DFT results

formula; case; theory; remark; log base 10 of the number of barrier crossings per second per open site from the gas at 25 °C and 1 Torr; log base 10 of the number of barrier crossings per second per open site from the gas at 250 °C and 1 Torr; log base 10 of the number of barrier crossings per second per open site from the gas at 600 °C and 1 Torr; log₁₀[k(25 °C)/s⁻¹] for reaction from the adsorbed complex; log₁₀[k(250 °C)/s⁻¹] for reaction from the adsorbed complex; log₁₀[k(600 °C)/s⁻¹] for reaction from the adsorbed complex
α-cristobalite SiO2(101) surface with 4.9 single silanols/nm²; etch step (*O)3Si(SH) + HF(g) → (*O)3SiF + H2S(g) (HF replacing SH), 1.63 nm² cell; transition-state theory on HSE06-D3(BJ)//r2SCAN+rVV10; r2SCAN+rVV10 missed its lab check on barriers; -14.6; -7.1; -3.1; -12.7; -1.9; 3.8